Computed values

Task: estimate the r2SCAN with HSE06 band edges result for the $\mathrm{F_{O}}$ defect in scandium tantalate (ScTaO$_{4}$) (space group Pnc2) (4c site (0.19, 0.21, 0.29)) (remark: further charges may be stable).
Answer: emission width at 300 K (hole capture at charge 0) 0.66 eV

Q: What does r2SCAN with HSE06 band edges give for the $\mathrm{N_{O}}$ defect in sanmartinite (zinc tungstate) (on the 4g position, fractional coordinates 0.24, 0.12, 0.6) (remark: further charges may be stable)?
A: The emission width at 300 K (electron capture at charge 0) is 0.67 eV.

Q: What does r2SCAN with HSE06 band edges give for the $\mathrm{Cl_{O}}$ defect in NbO(AsO$_{4}$) (space group P4/n) (2c site (0.25, 0.25, 0.73)) (remark: further charges may be stable)?
A: The emission width at 300 K (hole capture at charge 0) is 0.58 eV.

Task: estimate the r2SCAN with HSE06 band edges result for Zr on Lu's site in LuTaO4 (space group I41/a).
Answer: emission width at 300 K (hole capture at charge 0) 0.66 eV